Calculated properties

pristine W(110), Mo(CO)6 adsorbed on a full inhibitor layer of benzaldehyde (bound by benzaldehyde → C7H5O* + ½ H2; 2.0 per nm²), less one molecule per cell,, A = 1.48 nm² per cell; optB88-vdW//r²SCAN+rVV10 (remark: not checked against measurements; the adsorbed molecule has taken so much charge that it has all but reacted); non-dissociative adsorption energy (negative if bound) -4.43 eV
methylated a-SiO2 slab modeling SiOCH, bearing 2.8 Si-CH3 groups and 1.4 OH groups per nm², bis(ethylcyclopentadienyl)ruthenium adsorbed on a full inhibitor layer of butylphosphonic acid (bound by BuPO3H2 + OH* → PC4H10O3* + H2O; 0.7 per nm²), A = 1.45 nm² per cell; rev-vdW-DF2//r²SCAN+rVV10 (remark: not checked against measurements; one patch of a glass that a learned potential made; the slab may have a lower form); non-dissociative adsorption energy (negative if bound) -0.83 eV
amorphous Si3N4 with 4.3×10¹⁴ cm⁻² NH2 and 4.3×10¹⁴ cm⁻² NH, B2H6 adsorbed, A = 1.16 nm² per cell; r²SCAN+rVV10 (remark: not checked against measurements; one patch of a glass that a learned potential made; the slab has a lower form); non-dissociative adsorption energy (negative if bound) -0.39 eV
bare Ru(0001), pyridine adsorbed, 1.01 nm² cell; r²SCAN+rVV10; non-dissociative adsorption energy (negative if bound) -2.79 eV
pristine (100) surface of TiN, tricarbonyl(cycloheptatriene)molybdenum adsorbed, A = 1.16 nm² per cell; rev-vdW-DF2//r²SCAN+rVV10 (remark: not checked against measurements; the adsorbed molecule has a nearly broken bond); non-dissociative adsorption energy (negative if bound) -1.86 eV
pristine Cu(111), 1-hexyne adsorbed, A = 0.88 nm² per cell; rev-vdW-DF2//r²SCAN+rVV10 (remark: this method missed its lab check on desorption); non-dissociative adsorption energy (negative if bound) -1.55 eV
amorphous HfO2 with 6.7×10¹⁴ OH/cm², (cyclopentadienyl)tris(dimethylamido)hafnium adsorbed on a full inhibitor layer of butylphosphonic acid (bound by BuPO3H2 + OH* → PC4H10O3* + H2O; 3.3 per nm²), less one molecule per cell,, A = 1.19 nm² per cell; rev-vdW-DF2//r²SCAN+rVV10 (remark: not checked against measurements; one patch of a glass that a learned potential made); non-dissociative adsorption energy (negative if bound) -1.06 eV
amorphous Al2O3 with 7.2 OH per nm², C6H6 adsorbed, 1.11 nm² cell; HSE06-D3(BJ)//r²SCAN+rVV10 (remark: not checked against measurements; includes a surface proton's move; one patch of a glass that a learned potential made; the slab has a lower form); non-dissociative adsorption energy (negative if bound) -0.81 eV
bare Mo(110), trimethylaluminium adsorbed, 1.12 nm² cell; RPBE//r²SCAN+rVV10 (remark: not checked against measurements; a lower, reacted state exists); non-dissociative adsorption energy (negative if bound) -0.56 eV
hydroxylated m-ZrO2(-111) slab carrying 4.5 bridging OH per nm², tetrakis(dimethylamido)hafnium adsorbed on a full inhibitor layer of aniline (bound by aniline + OH* → C6H6N* + H2O; 2.3 per nm²), less one molecule per cell,, A = 1.33 nm² per cell; optB88-vdW//r²SCAN+rVV10 (remark: not checked against measurements); non-dissociative adsorption energy (negative if bound) -1.34 eV